Calculated properties

crystal; space group; system; theory; remark; ΔEf [eV/atom]
PbCdSn2Se4 (lead cadmium tin selenide); #74; -; PBEsol; -; -0.4
Hf4MgC2As; P-6m2; -; PBEsol; -; -0.8
Ru2CoPtNi2; P4mm; -; PBEsol; -; 0.1
Sc2NO; R-3m; -; BEEF-vdW; doubtful: it includes the strain energy of another functional's geometry; -2.5
Ga2Al5P7; R3m; -; r2SCAN; -; -0.7
FrRb2NbTe4; I-42m; -; HSE06; -; -0.9
HfPtO4; I41md; -; vdW-DF-cx; doubtful: it includes the strain energy of another functional's geometry; -2.1
Lu-Pd-Al compound LuPdAl; #62; -; r2SCAN; -; -0.9
BaNa2HfSe4 (barium sodium hafnium selenide); #121; -; PET-OMAD-S (machine-learned potential); -; -1.4
RhAu3Cu4; I4/mmm; -; PBEsol; -; 0.0
Zr-Pt compound Zr2Pt7; #12; -; MACE-MPA-0 (machine-learned potential); -; -0.7
indium tantalate; #36; -; LDA; doubtful: it includes the strain energy of another functional's geometry; -2.7
BaSbTe2F; C2/m; -; r2SCAN+D3(BJ); -; -1.7
ordered Mg0.2Cd0.6Zn0.2S0.6Se0.4; #1; P1 ordering, 47% unlike pairs; PBEsol; doubtful: it relaxed to a cell whose proportions differ from the given one's by over 8%; -0.8
Cr-Ni compound Cr3Ni5; #65; -; optPBE-vdW; doubtful; 0.0
TiMoN2; R-3m; -; PBEsol; -; -1.2
Mn-Rh-Co-Al compound MnRhCoAl; #215; -; r2SCAN; -; -0.6
Ta-Ir compound TaIr3; #59; -; PBEsol; -; -0.6
Al-Co-Ni compound Al3CoNi; #156; -; r2SCAN; -; -0.5
Ta-Hg compound TaHg5; #123; -; SevenNet-l3i5 (machine-learned potential); doubtful: it relaxed to a cell whose proportions differ from the given one's by over 8%; 0.2
Mn-Fe-Pt-Ni compound MnFePtNi; #47; -; r2SCAN; doubtful: it includes the strain energy of another functional's geometry; -0.3
Ti-Mo-Al compound Ti3Mo2Al; #123; -; HSE06; -; -0.2
GaLiSTe; #9; -; PBEsol; -; -0.8
GaB3NP3; #6; -; PBEsol; -; -0.1